Within MS-PBEl, Cs3As2Cl9 in No. 164 is found to have a calculated direct gap Eg,dir of 2.934 eV.

Within HSE06 hybrid DFT, NiPbO3 in R-3 (remark: doubtful: it relaxed to a cell whose proportions differ from the given one's by over 8%) is found to have a calculated direct gap Eg,dir of 2.242 eV.